{"formula": "(10-10) Sc2Zn2O5 surface", "sg": "P-3m1", "case": "thickness t = 8.3 Å", "xc": "HISS", "computed min. direct gap [eV]": 4.446}
{"formula": "(11-20) Ti2VC surface", "sg": "P6_3/mmc", "case": "thickness t = 4.4 Å", "xc": "HSE06", "average DOS within approximately ±0.2 eV of the Fermi level [states/eV per atom]": 0.364}
{"formula": "germanium ditelluride", "case": "slab model of the (001) surface, ~12 Å thick, outermost Te replaced by Se", "xc": "BEEF-vdW", "CBM depth below vacuum [eV]": 4.97}
{"formula": "ScZn2Ge", "sg": "P4/mmm", "case": "neutral Zn(Sc) center, supercell size: 32 atoms, reference: pure elements", "xc": "r2SCAN", "E_form [eV]": 3.28}
{"formula": "TlCoF6", "sg": "R-3", "xc": "r²SCAN+rVV10", "remark": "doubtful: the run may have ended in a false, metastable or unconverged electronic or spin state", "average DOS within approximately ±0.4 eV of the Fermi level [states/eV per atom]": 0.335, "spin polarisation of the electronic states near the Fermi level [%]": -99.87, "highest spin moment of any atom [Bohr magnetons]": 3.190}
{"formula": "Y6Sb2As3Te", "sg": "P-1", "case": "Mn(Sb) center, 1-in-6 replacement", "xc": "HSE06", "remark": "doubtful: it includes the strain energy of another functional's geometry", "ΔE_sub [eV]": 4.94}
{"formula": "(0 0 1) Ca2BN2Cl surface", "sg": "Pnma", "case": "thickness t = 13.4 Å", "xc": "optB88-vdW", "CBM depth below vacuum [eV]": 2.61}
{"formula": "Zr6MoAg", "sg": "C2/m", "case": "W(Mo) center, 1-in-4 replacement", "xc": "HSE06", "ΔE_sub [eV]": 0.52}
{"formula": "(10-10) YNi4Ga2Al surface", "sg": "R-3m", "case": "thickness t = 5.8 Å", "xc": "PBEsol", "remark": "doubtful", "average DOS within approximately ±0.2 eV of the Fermi level [states/eV per atom]": 0.746}
{"formula": "(1 0 0) NaLi2CrO4 surface", "sg": "I-42m", "case": "thickness t = 12.5 Å", "xc": "WC", "electron work function [eV]": 4.04}
{"formula": "CaCuSb", "sg": "P6_3/mmc", "xc": "PBEsol", "remark": "doubtful: the average over energy may be far from the value at the Fermi level itself, and can even change the other way", "average DOS within approximately ±0.4 eV of the Fermi level [states/eV per atom]": 0.180}
{"formula": "GdVO4", "sg": "I41/amd", "case": "(100) surface, 10.8 Å film", "xc": "PBEsol", "net magnetic moment μ [Bohr magnetons per atom]": 1.17}